Computed values

W-site Nb next to a Se-site O in an unsupported 2H-WSe2 monolayer | HSE06 hybrid DFT (remark: not checked against measurements) | formation energy when neutral (from bcc Nb, O2 gas, bcc W and solid Se) -2.49 eV
amorphous indium gallium zinc oxide with an atomic ratio of In:Ga:Zn = 3:1:1, In atom (with a share of the trapped electrons; neighbours O at 2.05, 2.06, 2.18 and 2.39 Å; nearest metal Ga at 2.66 Å; 1.82 Å from the defect) at an O vacancy holding one H (charge -1; as H on metal; the missing O was bonded to 3 In and 1 Ga; nearest metals Ga at 1.6 Å, In at 1.8 Å, In at 2.3 Å, In at 2.7 Å and In at 3.4 Å) | HSE06 on r2SCAN geometries (remark: such values missed their lab check, which had only other elements; a learned potential made the glass; metals trap two of the electrons, and in HSE06 such forms are almost never as stable as charge +1) | indium-115 quadrupolar coupling C_Q -240 MHz | asymmetry parameter of the nuclear quadrupole interaction 0.82
restructured amorphous Si3N4 with fluorine and NH, one impact of a neutral 5 eV O atom, straight down the normal, aimed 1.77 Å off the H atom sitting 0.7 Å above the top and 1.30 Å off the N atom at the top, slab at 0 K, depth measured downward from the host's highest atom, negative above | r2SCAN molecular dynamics (remark: the total energy wasn't well conserved; one trajectory, not a mean; a learned potential made the glass) | E_k(projectile) at t = 44.6 fs 1.07 eV | E_k(projectile) at t = 60.2 fs 1.10 eV | E_k(projectile) at t = 86.2 fs 0.18 eV | E_k(projectile) at t = 125.1 fs 0.37 eV | E_k(projectile) at t = 190.5 fs 0.16 eV | E_k(projectile) at t = 231.2 fs 0.17 eV
BPSG (Si28B6P4O75 model, Si:B:P = 14:3:2), reaction B-O + CH3OH → B-OCH3 + H-O of one molecule with one B-O bond, at the transition state for a representative 1.36 Å B–O bond, attacked B coordinated by 3 O, leaving O by 1 B and 1 Si at 139° to the bond | r2SCAN+rVV10 (remark: the glass is a bond-switching model) | partial charge of the attacked boron from Bader analysis 2.44 e | Bader charge q(O) of the leaving atom -1.53 e | AIM charge on the oxygen atom from the reactant molecule -1.33 e | Bader charge on the transferred H atom 0.65 e
single Au adatom on 3% biaxially tensile-strained Al(111) | transition-state theory on PBEsol with r2SCAN+rVV10's prefactor (remark: not checked against measurements; only a scale, as the barrier is under 3 kT) | single-path hopping rate in the most favorable direction at 25 °C 1.3e+11 s⁻¹ | single-path hopping rate in the most favorable direction at 100 °C 2.2e+11 s⁻¹ | single-path hopping rate in the most favorable direction at 250 °C 3.8e+11 s⁻¹ | single-path hopping rate in the most favorable direction at 400 °C 5.2e+11 s⁻¹
breakup of surface-bound Ir(CH2CHCH2)3 into adsorbed Ir(CH2CHCH2)2 and CH2CHCH2 fragments on the (111) face of iridium already carrying 5.6 NH per square nanometer, in-plane cell area 1.61 nm² | rev-vdW-DF2 (remark: this method missed its lab check on clean surfaces' barriers; the layer has a lower arrangement that the search missed; the search may have missed a lower arrangement of the layer; any barrier to entering the layer is left out; no saddle, and the path may rise further) | energy of the highest point on the proposed path relative to the gas-phase reactant -0.02 eV
reaction 1/2 [RhCl(CO)2]2(g) + 1/2 H2O2(g) → Rh(s) + 2 CO(g) + 1/2 O2(g) + HCl(g) | RPBE//rev-vdW-DF2 (remark: this method missed its lab check, putting depositions too far uphill) | reaction energy without zero-point or thermal corrections 2.32 eV | Gibbs reaction energy at 200 °C, all gases at 1 bar each 0.45 eV | Gibbs reaction energy at 300 °C, all gases at 1 bar each 0.11 eV | Gibbs reaction energy at 400 °C, all gases at 1 bar each -0.22 eV
aqueous SiF3-OSi(OH)3 + OH⁻ reaction (Si–O cleavage, SiO2 cluster model), 1 extra explicit H2O, 1 M etchant, associative mechanism | DLPNO-CCSD(T)/CBS//B3LYP-D4 plus ωB97M-V/SMD solvation (remark: this method missed its lab check; with so few waters the separated reactants lie too high, so the etchant seems too reactive) | Gibbs free energy of the reactant complex relative to the separated reactants at 25 °C -40.9 kJ/mol | G(TS1) − G(separated reactants) for Si–O bond formation with H transfer at 25 °C -34.1 kJ/mol | Gibbs free energy of the first intermediate (adduct) relative to the separated reactants at 25 °C -108.7 kJ/mol | free energy of the second transition state (formation of the Si–O bond) relative to the isolated reactants at 25 °C -76.4 kJ/mol | G_rel of intermediate 2 (adduct, 25 °C, reference: reactants at infinite separation) -73.1 kJ/mol | free energy of the third transition state (Si-O bond breaking with hydrogen transfer) with respect to the isolated reactants at 25 °C -11.0 kJ/mol
N transfer from adsorbed HCN to the Mo/Si-terminated tetragonal MoSi2(110) surface to give CH* and N* | RPBE//rev-vdW-DF2 | activation barrier relative to the adsorbed reactant 1.39 eV | transition-state energy relative to the gas-phase reactant -0.08 eV
gaseous LaBr3, name: lanthanum tribromide | G0W0@ωB97X-D3(BJ)//ωB97X-D3(BJ) (remark: not checked against measurements) | binding energy of occupied level 1, counted from the highest, with levels of like energy grouped 10.6 eV | binding energy of occupied level 2, counted from the highest, with levels of like energy grouped 11.0 eV | binding energy of occupied level 3, counted from the highest, with levels of like energy grouped 11.4 eV | binding energy of occupied level 4, counted from the highest, with levels of like energy grouped 11.7 eV | binding energy of occupied level 5, counted from the highest, with levels of like energy grouped 22.7 eV | binding energy of occupied level 6, counted from the highest, with levels of like energy grouped 23.5 eV
amorphous indium gallium oxide with an atomic In:Ga ratio of 1:2, O atom (bonded to 2 In and 1 Ga; 2.81 Å from the defect) at an O vacancy (charge 0; the missing O was bonded to 2 In and 2 Ga; nearest metals In at 1.8 Å, Ga at 2.1 Å, Ga at 2.1 Å, In at 2.6 Å and Ga at 3.3 Å) | r2SCAN meta-GGA (remark: such values missed their lab check; a learned potential made the glass) | ¹⁷O quadrupole coupling constant (C_Q) 4.41 MHz | asymmetry parameter of the nuclear quadrupole interaction 0.19
amorphous indium gallium zinc oxide with an atomic ratio of In:Ga:Zn = 4:1:1, In atom (with a share of the trapped electrons; neighbours O at 2.12, 2.15 and 2.21 Å; nearest metal In at 2.99 Å; 1.71 Å from the defect) at an O vacancy with one H 4.0 Å away (charge -1; as H on metal; the missing O was bonded to 4 In; the metals nearest to the vacant site are In at 1.7 Å, In at 1.9 Å, In at 2.0 Å, Zn at 3.7 Å and Ga at 3.8 Å) | HSE06 ΔSCF on r2SCAN geometries (remark: not checked against measurements; a learned potential made the glass; metals trap two of the electrons, and in HSE06 such forms are almost never as stable as charge +1; without the cell's charged background, about 0.2 eV higher per unit of positive charge) | core-electron binding energy shift ΔCEBE of In 3d from the In mean in the defect-free film -0.18 eV
gas-phase formation of MoH2(O)2 and AlH2Cl from MoH(O)2Cl and AlH3 via ligand exchange | ωB97M-V//ωB97X-D3(BJ) (remark: not checked against measurements) | ΔH of reaction at 298 K -17.1 kJ/mol | reaction free energy ΔG at 100 °C and 1 bar -19.3 kJ/mol | reaction free energy ΔG at 200 °C and 1 bar -19.9 kJ/mol | reaction free energy ΔG at 300 °C and 1 bar -20.4 kJ/mol | reaction free energy ΔG at 400 °C and 1 bar -20.9 kJ/mol
the reaction CH3CH2I* → CH3CHI* + H* on Ru(0001) precovered with 3.1 Me-amd per nm², 1.59 nm² cell, Me-amd: N,N'-dimethylacetamidinate | r2SCAN+rVV10//rev-vdW-DF2 (remark: the same calculation in rev-vdW-DF2 missed its lab check on clean surfaces' barriers; the barrier may be too high, as the path starts above the reactants' lowest state; further bonds break past the saddle) | activation barrier relative to the adsorbed reactant 1.74 eV | activation barrier for the back reaction starting from separately adsorbed products 0.38 eV | transition-state energy relative to the gas-phase reactant 0.88 eV
amorphous Ga2O3, O atom (of those within 4 Å) whose 1s level changes most at an O vacancy (charge 0) | r2SCAN with half a core hole (remark: such values missed their lab check; a learned potential made the glass; some sites include a lasting rearrangement of the glass) | O K-edge absorption centroid shift relative to the same atom without the defect, averaged over 33 sites -0.18 eV | O K-edge absorption centroid shift relative to the same atom without the defect, minimum over 33 sites -0.61 eV | defect-induced shift of the O K-edge XAS centroid for the same atom (highest of 33 sites) 0.33 eV | 1σ(ΔE_centroid) for O K-edge absorption over 33 sites 0.23 eV | shift of the O K-edge absorption centroid relative to the same atom without the defect, mean over the 28 sites bonded to 3 Ga -0.17 eV
gas-phase abstraction MoH2(EtCp)2 + OH → MoH2(cyclo[C(CH2CH2)CHCHCHCH])(EtCp) + H2O | ωB97X-D3(BJ) | S(TS) − S(separated reactants) at 298 K and 1 bar on the doublet spin surface -120.5 J/(mol K) | ZPVE term in the enthalpy barrier for the doublet channel with respect to infinitely separated reactants -7.6 kJ/mol
CHCHC* → CHC* + CH* on Si-terminated Mo5Si3(110) | r2SCAN+rVV10//rev-vdW-DF2 (remark: not checked against measurements) | reaction energy E_rxn, non-interacting separate adsorbates 0.10 eV
a-HfO2 functionalized with OH at 6.7 groups/nm², C atom (in C7H11HfN; bonded to H, 2 C and Hf; one of 5 alike) of the adsorbed product of the step O-H* + O-Hf(C5H5)(NMe2)2* → (O)2Hf(C5H5)(NMe2)* + HNMe2 (earlier: HfCp(NMe2)3 binds at O-H and loses NMe2 as HNMe2), coverage = 0.84/nm2 | HSE06 ΔSCF on r2SCAN+rVV10 geometries (remark: its lab check passed, but had no case like this; one small patch, and a learned potential made the glass; the product may have lower forms) | C 1s core ionization energy (relative to the vacuum level of the surface with no adsorbate, calibrated using one experimental peak) 289.29 eV
aqueous cleavage of the Si-C bond of SiF3-CH=CH2 (a cluster model of a low-k film, as made or after a plasma) by acid hydrolysis with H3O⁺, 3 extra explicit H2O, [etchant] = 1 M, associative pathway | ωB97M-V/C-PCM//B3LYP-D4 (remark: this method missed its lab check; probably too high, as the hydronium must stay beside the bond) | Gibbs free energy of the reactant complex relative to the separated reactants at 25 °C 44.9 kJ/mol | ΔG(separated reactants → intermediate adduct) at 25 °C 73.9 kJ/mol | Gibbs energy of the second transition state relative to the separated reactants (Si-O forms, Si-C breaks and 2 H transfers, 25 °C) 161.4 kJ/mol | G_rel of the product complex (25 °C, reference: infinitely separated reactants) -22.2 kJ/mol
glassy InGaZnO4, O atom (bonded to 3 In and 1 Ga; 3.56 Å from the defect) at an O vacancy with one H 2.6 Å away (charge -1; as H on metal; the missing O was bonded to 1 In, 1 Ga and 1 Zn; the metals nearest to the vacant site are In at 1.5 Å, Ga at 1.6 Å, Ga at 2.6 Å, Ga at 3.5 Å and Ga at 3.6 Å) | r2SCAN meta-GGA (remark: not checked against measurements; a learned potential made the glass; the structure isn't a minimum in HSE06; metals trap two of the electrons, and in HSE06 such forms are almost never as stable as charge +1; without the cell's charged background, about 0.2 eV higher per unit of positive charge; with the core hole its sign may differ) | initial-state ΔBE(O 1s) vs. the O mean in the defect-free film 0.22 eV | O 1s binding energy shift without final-state effects, relative to the same atom in the absence of the defect 0.02 eV
Si0.5Ge0.5(100)-(2×1), with one H on each dimer atom, after adsorbing 2.4 HCl per nm², reaction HCl(g) → HCl(surface, split or whole), 1.23 nm² cell | (RPA+rSE)@PBEsol//r2SCAN+rVV10 (remark: r2SCAN+rVV10 missed its lab check on metals; a rebuilt layer, which a real surface needn't reach; one random arrangement of the alloy) | integral reaction energy at this coverage, averaged from zero coverage -1.00 eV
4-atom Ni cluster on the clean buckled-dimer Si(100)-p(2×2) surface, lowest-lying isomer found, unreacted with the support | DFT (PBEsol) (remark: the same calculation in r2SCAN+rVV10 missed its lab check; an atom lies within the surface; the lowest form lies wholly beneath the top layer; rests on an intact structure that is metastable against reacting with the surface; the flat form may be barely stable, or a saddle; the flat form isn't level) | energy per atom relative to the bulk metal -0.29 eV | average energy per atom needed to remove all atoms of the cluster from the surface to vacuum as free atoms 5.75 eV
amorphous indium gallium zinc oxide with an atomic ratio of In:Ga:Zn = 10:1:1, Zn atom (bonded to 4 O; 3.17 Å from the defect) at an O vacancy with one H 2.6 Å away (charge -1; as H on metal; the missing O was bonded to 3 In; the metals nearest to the vacant site are In at 1.9 Å, In at 2.2 Å, In at 2.3 Å, In at 2.9 Å and Zn at 3.2 Å) | r2SCAN meta-GGA (remark: such values missed their lab check; a learned potential made the glass; it may ionize in a larger cell; metals trap two of the electrons, and in HSE06 such forms are almost never as stable as charge +1) | nuclear quadrupole coupling constant C_Q of ⁶⁷Zn -17.9 MHz | asymmetry parameter of the nuclear quadrupole interaction 0.72
TiSi (Pnma), Mg on Si's site | RPBE on r2SCAN geometries (remark: not checked against measurements) | solution energy of Mg relative to bulk Mg and bulk Si 2.54 eV
Ti at the coincidence interface of Mo(110) with two sheets of graphene, one solute atom per 1.12 nm², matched at 16:22 surface cells, rotated by 6.2°, graphene strained by -0.1% and -2.6% | RPBE+D4 (remark: the same calculation in r2SCAN missed its lab check; an idealized interface, with no sites tried inside the graphene; its dispersion energy is unsure; its electronic state is unsure) | solute-induced change in the work of separation per solute atom in the Rice-Wang model, solute on the Mo side after fracture (negative = embrittling) -0.23 eV
splitting of CH3N(C)CHCNC* into co-products CH3N(C)CHC* and CN* on the (0001) face of cobalt | optB88-vdW//rev-vdW-DF2 (remark: the same calculation in rev-vdW-DF2 missed its lab check) | activation barrier relative to the adsorbed reactant 0.51 eV
gaseous GeI2, name: diiodogermylene | binary-encounter-Bethe (BEB) theory on G0W0 levels//ωB97X-D3(BJ) (remark: not checked against measurements) | total ionization cross section at an incident electron energy of 70 eV 14.9 Å² | total ionization cross section at an incident electron energy of 100 eV 13.4 Å² | total ionization cross section at an incident electron energy of 200 eV 9.52 Å² | total ionization cross section at an incident electron energy of 500 eV 5.12 Å² | total ionization cross section at an incident electron energy of 1000 eV 3.00 Å²
the gas-phase protolysis RuCp2 + HBr → RuCpBr + CpH | ωB97M-V//ωB97X-D3(BJ) (remark: this method missed its lab check on activation energies; the saddle lies below the separated products) | ΔH‡(298 K) relative to separated reactants on the singlet surface 135.0 kJ/mol
regular Si–Si bond with a single additional O atom, near the SiO2/Si-strained Si0.75Ge0.25(001) interface, 1.6 Å from interface 1 on the Si0.75Ge0.25 side | HSE06 hybrid DFT (remark: one site in one model; shallow levels aren't counted) | stable charge state for E_F from E_V to E_C in Si0.75Ge0.25 0.00 e
N dangling bond (backed by three Si) near the interface of Si3N4 on Si(111), 5.2 Å into the amorphous Si3N4 from interface 1, total charge 0, reaction: N-H + H′2 → N-H′ + HH′ | HISS (remark: one path at one site in one model; not checked against measurements) | IS energy vs. isolated neutral passivated site + H2(g) 0.60 eV | product-state energy referenced to the isolated neutral passivated defect and gaseous H2 0.60 eV
rock-salt MgO, Sc on the Mg site paired with Li on the Mg site, charge +1, spin 1/2, about Cs symmetry, nucleus: Li with 6 O at 1.95 to 2.32 Å, part of the defect, 2.32 Å from the atom with the most spin | HSE06 hybrid DFT (remark: HSE06, which gave the structure, may spread the hole too far) | smallest-magnitude principal value of the ⁷Li hyperfine tensor -1.99 MHz | intermediate-magnitude principal value of the ⁷Li hyperfine tensor -7.37 MHz | A(⁷Li) principal value (largest in magnitude) -7.39 MHz
α-cristobalite SiO2(101) slab bearing 4.9 single silanols (≡Si-OH) per square nanometer of surface, band of the bend of OH bonded to Si (mixed with the Si-O stretch of OH bonded to Si; the 3rd highest in wavenumber of 3 such; one mode per cell) at the reacting site after the step O-H* + SiMe2(NMe2)2 → O-SiMe(NMe2)2* + CH4, in-plane cell area of 1.6 nm² | r2SCAN+rVV10 (remark: such values missed their lab check in r2SCAN+rVV10; the product may have lower forms) | harmonic vibrational frequency 889 1/cm